First-principles data

r2SCAN+rVV10 gives antipolar orthorhombic (Pbca) HfO2 with Pr on 6.25% of the cation sites and compensating vacancies on 1.56% of the O sites (stress-free, one quasi-random Hf30Pr2O63 cell) (remark: not checked against measurements) an energy referenced to the polar Pca21 structure of -12.0 meV per formula unit.

PBEsol gives Tb-doped antipolar orthorhombic Pbca ZrO₂ with 12.5% Tb on the cation sites and 3.12% charge-compensating O vacancies on the O sites (unstressed, disorder represented by a single Zr₂₈Tb₄O₆₂ quasirandom cell) (remark: not checked against measurements; a more distorted form of the stress-free polar phase is lower) an energy referenced to the polar Pca21 structure of -13.5 meV per formula unit.

r2SCAN+rVV10 predicts that the non-polar Pbcn phase of HfO₂ with 9.38% of the cations replaced by Ga and 9.38% by V (unstressed, disorder represented by a single Hf₂₆Ga₃V₃O₆₄ quasirandom cell) (remark: not checked against measurements) has an energy referenced to the polar Pca21 structure of 2.1 meV per formula unit.

PBEsol gives non-polar orthorhombic (Pbcn) Hf0.5Zr0.5O2 with C on 3.12% of the anion sites and compensating vacancies on 3.12% of the O sites (unstressed, disorder represented by a single Hf₁₆Zr₁₆C₂O₆₀ quasirandom cell) (remark: not checked against measurements) an energy referenced to the polar Pca21 structure of 151.6 meV per formula unit.

HSE06 on r2SCAN+rVV10 geometries predicts that m-phase HfO₂ (P21/c) containing barium at 3.12% and molybdenum at 3.12% of all cations (unstressed, disorder represented by a single Hf₃₀BaMoO₆₄ quasirandom cell) (remark: not checked against measurements) has an energy referenced to the polar Pca21 structure of -50.3 meV per formula unit.

r²SCAN predicts that tetragonal (P42/nmc) Hf0.5Zr0.5O2 with Sc on 6.25% of the cation sites and Cl on 3.12% of the anion sites (stress-free, one quasi-random Hf15Zr15Sc2O62Cl2 cell) (remark: the same calculation in r2SCAN+rVV10 missed its lab check; the tetragonal cell is distorted, and is tetragonal only on average) has an energy referenced to the polar Pca21 structure of 40.2 meV per formula unit.

r2SCAN+rVV10 gives antipolar orthorhombic Pbca Hf₀.₅Zr₀.₅O₂ with cation fractions of 3.12% germanium and 3.12% titanium (unstressed, disorder represented by a single Hf₁₅Zr₁₅GeTiO₆₄ quasirandom cell) (remark: not checked against measurements) an energy referenced to the polar Pca21 structure of -4.0 meV per formula unit.

r2SCAN+rVV10 gives Ba/Ta co-doped tetragonal ZrO₂ (P42/nmc) with 6.25% Ba and 12.5% Ta on the cation sites (unstressed, disorder represented by a single Zr₂₆Ta₄Ba₂O₆₄ quasirandom cell) (remark: this method missed its lab check; the tetragonal cell is distorted, and is tetragonal only on average) an energy referenced to the polar Pca21 structure of -15.9 meV per formula unit.

PBEsol gives P21/c-phase Hf₀.₅Zr₀.₅O₂ with 3.12% of the cation sites taken by Sc and 1.56% of the anion sites taken by H (unstressed, disorder represented by a single Zr₁₆Hf₁₅ScO₆₃H quasirandom cell) (remark: not checked against measurements) an energy referenced to the polar Pca21 structure of -57.9 meV per formula unit.

r2SCAN+rVV10 predicts that charge-compensated Mg-doped tetragonal Hf₀.₂₅Zr₀.₇₅O₂ (P42/nmc) with Mg on 6.25% of cation sites and vacancies on 3.12% of O sites (unstressed, disorder represented by a single Zr₂₃Hf₇Mg₂O₆₂ quasirandom cell) (remark: this method missed its lab check) has an energy referenced to the polar Pca21 structure of -5.4 meV per formula unit.

HSE06 on r2SCAN+rVV10 geometries predicts that Pr-doped antipolar orthorhombic Pbca ZrO₂ with 12.5% Pr on the cation sites and 3.12% charge-compensating O vacancies on the O sites (unstressed, disorder represented by a single Zr₂₈Pr₄O₆₂ quasirandom cell) (remark: not checked against measurements; the polar phase is strongly distorted) has an energy referenced to the polar Pca21 structure of 8.4 meV per formula unit.

HSE06 on r2SCAN+rVV10 geometries gives m-phase HfO₂ (P21/c) containing aluminum at 12.5% and tungsten at 6.25% of all cations (unstressed, disorder represented by a single Hf₂₆Al₄W₂O₆₄ quasirandom cell) (remark: not checked against measurements) an energy referenced to the polar Pca21 structure of -84.7 meV per formula unit.

r2SCAN+rVV10 gives antipolar orthorhombic Pbca ZrO₂ with cation fractions of 3.12% germanium and 3.12% titanium (unstressed, disorder represented by a single Zr₃₀GeTiO₆₄ quasirandom cell) (remark: not checked against measurements) an energy referenced to the polar Pca21 structure of 0.5 meV per formula unit.

r²SCAN gives Sc/V co-doped tetragonal ZrO₂ (P42/nmc) with 3.12% Sc and 3.12% V on the cation sites (unstressed, disorder represented by a single Zr₃₀ScVO₆₄ quasirandom cell) (remark: the same calculation in r2SCAN+rVV10 missed its lab check) an energy referenced to the polar Pca21 structure of 5.9 meV per formula unit.

HSE06 on r2SCAN+rVV10 geometries predicts that antipolar orthorhombic (Pbca) HfO2 with Sr on 3.12% of the cation sites, compensating vacancies on 1.56% of the O sites and uncompensated vacancies on 1.56% of the O sites (stress-free, one quasi-random Hf31SrO62 cell) (remark: not checked against measurements) has an energy referenced to the polar Pca21 structure of -14.1 meV per formula unit.

HSE06 on r2SCAN+rVV10 geometries predicts that the non-polar Pbcn phase of HfO₂ with 6.25% of the cations replaced by Sr and 12.5% by Ta (unstressed, disorder represented by a single Hf₂₆Ta₄Sr₂O₆₄ quasirandom cell) (remark: not checked against measurements) has an energy referenced to the polar Pca21 structure of -29.6 meV per formula unit.

LDA gives monoclinic (P21/c) Hf₀.₅Zr₀.₅O₂ with Se on 6.25% of the anion sites (unstressed, disorder represented by a single Hf₁₆Zr₁₆O₆₀Se₄ quasirandom cell) (remark: not checked against measurements) an energy referenced to the polar Pca21 structure of -79.1 meV per formula unit.

PBEsol gives charge-compensated Ba-doped tetragonal Hf₀.₂₅Zr₀.₇₅O₂ (P42/nmc) with Ba on 6.25% of cation sites and vacancies on 3.12% of O sites (unstressed, disorder represented by a single Zr₂₃Hf₇Ba₂O₆₂ quasirandom cell) (remark: the same calculation in r2SCAN+rVV10 missed its lab check; the tetragonal cell is distorted, and is tetragonal only on average) an energy referenced to the polar Pca21 structure of -0.5 meV per formula unit.

r²SCAN predicts that lanthanum-doped antipolar orthorhombic Pbca HfO₂ with 12.5% of cation sites taken by La, 3.12% of O sites vacant for charge compensation and dopants filling consecutive adjacent cation planes normal to the polar-phase c axis (no applied stress or strain, modeled with a Hf₂₈La₄O₆₂ cell) (remark: not checked against measurements; the polar phase is strongly distorted) has an energy referenced to the polar Pca21 structure of -15.3 meV per formula unit.

HSE06 on r2SCAN+rVV10 geometries predicts that non-polar orthorhombic (Pbcn) HfO2 with La on 3.12% of the cation sites and V on 3.12% of the cation sites (stress-free, one quasi-random Hf30LaVO64 cell) (remark: not checked against measurements) has an energy referenced to the polar Pca21 structure of -16.4 meV per formula unit.

LDA gives the non-polar Pbcn phase of HfO₂ with 6.25% of the cations replaced by Mg and 12.5% by Nb (unstressed, disorder represented by a single Hf₂₆Nb₄Mg₂O₆₄ quasirandom cell) (remark: not checked against measurements) an energy referenced to the polar Pca21 structure of 100.1 meV per formula unit.

LDA gives antipolar o-ZrO₂ (Pbca) containing 3.12% La and 3.12% Sc on a cation basis plus compensating V_O on 1.56% of the O sublattice (unstressed, disorder represented by a single Zr₃₀LaScO₆₃ quasirandom cell) (remark: not checked against measurements) an energy referenced to the polar Pca21 structure of -11.8 meV per formula unit.

HSE06 on r2SCAN+rVV10 geometries gives m-phase ZrO₂ (P21/c) containing magnesium at 6.25% and molybdenum at 6.25% of all cations (unstressed, disorder represented by a single Zr₂₈Mg₂Mo₂O₆₄ quasirandom cell) (remark: not checked against measurements) an energy referenced to the polar Pca21 structure of -50.9 meV per formula unit.

PBEsol predicts that antipolar orthorhombic Pbca ZrO₂ with cation fractions of 3.12% germanium and 3.12% tin (unstressed, disorder represented by a single Zr₃₀GeSnO₆₄ quasirandom cell) (remark: not checked against measurements) has an energy referenced to the polar Pca21 structure of 3.1 meV per formula unit.

r²SCAN gives m-phase ZrO₂ (P21/c) containing aluminum at 6.25% and tungsten at 3.12% of all cations (unstressed, disorder represented by a single Zr₂₉Al₂WO₆₄ quasirandom cell) (remark: not checked against measurements) an energy referenced to the polar Pca21 structure of -40.3 meV per formula unit.

PBEsol gives the non-polar Pbcn phase of HfO₂ with 6.25% of the cations replaced by Al and 6.25% by V (unstressed, disorder represented by a single Hf₂₈Al₂V₂O₆₄ quasirandom cell) (remark: not checked against measurements) an energy referenced to the polar Pca21 structure of 5.6 meV per formula unit.

PBEsol gives non-polar orthorhombic (Pbcn) ZrO2 with S on 6.25% of the anion sites (no applied stress or strain, modeled with a Zr₃₂O₆₀S₄ cell) (remark: not checked against measurements) an energy referenced to the polar Pca21 structure of 54.5 meV per formula unit.

HSE06 on r2SCAN+rVV10 geometries gives Al/V co-doped tetragonal ZrO₂ (P42/nmc) with 3.12% Al and 3.12% V on the cation sites (unstressed, disorder represented by a single Zr₃₀AlVO₆₄ quasirandom cell) (remark: the same calculation in r2SCAN+rVV10 missed its lab check) an energy referenced to the polar Pca21 structure of -3.8 meV per formula unit.

LDA gives m-phase ZrO₂ (P21/c) containing lanthanum at 12.5% and molybdenum at 6.25% of all cations (unstressed, disorder represented by a single Zr₂₆La₄Mo₂O₆₄ quasirandom cell) (remark: not checked against measurements; the monoclinic phase is strongly distorted) an energy referenced to the polar Pca21 structure of -12.1 meV per formula unit.

r²SCAN gives charge-compensated Tb-doped tetragonal Hf₀.₅Zr₀.₅O₂ (P42/nmc) with Tb on 12.5% of cation sites and vacancies on 3.12% of O sites (unstressed, disorder represented by a single Hf₁₄Zr₁₄Tb₄O₆₂ quasirandom cell) (remark: the same calculation in r2SCAN+rVV10 missed its lab check; the tetragonal cell is distorted, and is tetragonal only on average; nearer to cubic than to tetragonal) an energy referenced to the polar Pca21 structure of -17.8 meV per formula unit.

LDA gives antipolar orthorhombic (Pbca) ZrO2 with La on 3.12% of the cation sites and Cl on 1.56% of the anion sites (stress-free, one quasi-random Zr31LaO63Cl cell) (remark: not checked against measurements) an energy referenced to the polar Pca21 structure of -16.4 meV per formula unit.

r2SCAN+rVV10 gives antipolar orthorhombic Pbca HfO₂ with cation fractions of 6.25% barium and 12.5% tantalum (unstressed, disorder represented by a single Hf₂₆Ta₄Ba₂O₆₄ quasirandom cell) (remark: not checked against measurements) an energy referenced to the polar Pca21 structure of -20.0 meV per formula unit.